(110)-oriented Fe2MoV surface (P4/mmm), 7.7-Å-thick slab; DFT (PBEsol); density of states within about 0.2 eV of the Fermi energy: 1.121 states/eV per atom
CuAu3Hf2, (110) film, about 7 Å thick, with silver in place of the outermost gold; BEEF-vdW; density of states within about 0.2 eV of the Fermi energy: 0.771 states/eV per atom
WMo3Se4Te4 (Cm); HSEsol; calculated lowest direct band-gap energy E_dir: 1.611 eV
(100)-oriented Cu3Ag surface (P4/nmm), 5.5-Å-thick slab; r2SCAN meta-GGA; avg. NN distance rNN: 2.497 Å; distance between the top and bottom atomic planes of the slab: 4.829 Å; minimum nearest-neighbour distance: 2.433 Å
Zr3Y4O12 (P-1); SevenNet-l3i5+D3(BJ) (machine-learned potential); mean atomic volume: 13.4 Å3/atom
Ni5Co3Ru2 (P3m1); HSE06 hybrid DFT; density of states within about 0.4 eV of the Fermi energy: 0.517 states/eV per atom; spin polarization P close to the Fermi level: -38.80 %; highest spin moment of any atom: 2.184 μB
BiSn2Sr2 (Cmmm); PET-OMAD-S (machine-learned potential); formation energy from the elements: -0.66 eV atom⁻¹
Sn2MnO2Cl2 (C2/m), sheet, 1L; r2SCAN+rVV10 (remark: not the ground state); calculated band gap: 1.99 eV
(110)-oriented Heusler AlNi2Ta surface, 8.4-Å-thick slab; DFT-LDA; density of states within about 0.2 eV of the Fermi energy: 0.754 states/eV per atom
SnGe2 (I-4m2); DFT (PBEsol); mean atomic volume: 26.7 Å3/atom
Sn2V2S5Se3 (Cm), sheet, thickness of 2 layers; HSE06+D3(BJ) (remark: doubtful: this k-mesh is coarse for a metal); work function: 6.51 eV
SnGe2SeTe2 (Cm); DFT (PBEsol); minimum nearest-neighbour distance: 2.713 Å
(010)-oriented Hg2Cd2STe3 surface (Cm), 11.2-Å-thick slab; HISS; calculated band gap: 1.67 eV
1T-NbS2 (P-3m1), Br substituting for S, 1 in 18; rVV10; substitution energy E_sub: -0.57 eV
Pd2CaP2 (P2/m), neutral boron interstitial defect (B(i)), calculated in a cell of 30 atoms; r2SCAN meta-GGA; density of states within about 0.4 eV of the Fermi energy: 0.300 states/eV per atom
(110)-oriented ordered Ba0.5Sr0.25Ca0.25 surface (F-43m), 16.6-Å-thick slab; DFT (PBEsol); work function: 2.60 eV
NbCoB2 (Pnma), Zn substituting for Co, 1 in 8; AM05; density of states within about 0.4 eV of the Fermi energy: 0.521 states/eV per atom
TiGeTe6 (C2/m), sheet, 1L; rVV10; electron band mass: 0.14 mₑ
(100)-oriented Os2YSi2 surface (I4/mmm), 4.1-Å-thick slab; DFT-LDA; work function: 4.68 eV
Y3AsTe2 (P-3m1), zirconium at the yttrium position (Zr(Y)) (next to 3 As and 3 Te), 1 out of 12; r2SCAN meta-GGA; cell length a: 4.230 Å; c-axis lattice parameter: 10.62 Å; doped-site bond distance d_avg, averaged over the 6 nearest neighbours: 2.955 Å; change in average atomic volume: -1.119 %
(11-20)-oriented NiCaSi2 surface (P63/mmc), 7.7-Å-thick slab; rMS-RPBEl (remark: doubtful: it includes the strain energy of another functional's geometry); surface energy: 1.03 J/m2
PtIr3Sr4Si4 (I-42m); r2SCAN meta-GGA; mean atomic volume: 24.7 Å3/atom
MnCu4Si2S7 (P1); r2SCAN+rVV10; highest spin moment of any atom: 4.282 μB
Cr2TaS6 (P-31m); rev-vdW-DF2; magnetic moment: 0.56 Bohr magnetons per atom
(11-20)-oriented GaZn2Ag surface (R3m), 7.3-Å-thick slab; HSE06 hybrid DFT; calculated band gap: 0.00 eV
Pb3CdTe4 (R-3m); DFT (PBEsol); mean atomic volume: 31.7 Å3/atom
FeRu2Ta (Fm-3m), neutral iron antisite on the tantalum site (Fe(Ta)), calculated in a cell of 32 atoms; DFT (PBEsol) (remark: doubtful: two programs disagree under PBEsol); density of states within about 0.4 eV of the Fermi energy: 0.794 states/eV per atom
BaSb2 (I41/amd); SOGGA; density of states within about 0.4 eV of the Fermi energy: 0.506 states/eV per atom
HgAg2Br4 (I-4); DFT (PBEsol); C33: 13.99 GPa; C44: 5.73 GPa; highest Γ-point phonon frequency of the simulation cell: 157.2 cm⁻¹; νH: 0.352; vL (polycrystal): 1.763 km s⁻¹; speed of sound (shear waves, polycrystal): 0.844 km s⁻¹
AgAuTe4 (P2/c), neutral tellurium vacancy (V(Te)) (4-fold site), 24-atom supercell, referenced to the pure elements; PET-MAD-S 1.6 (machine-learned potential); formation energy E_f: 1.12 eV
CdRbSbBr2Cl4 (C2); PET-OMat-S (machine-learned potential); mean atomic volume: 36.1 Å3/atom
Mo8W (I4/mmm); HSE06 hybrid DFT; density of states within about 0.4 eV of the Fermi energy: 0.469 states/eV per atom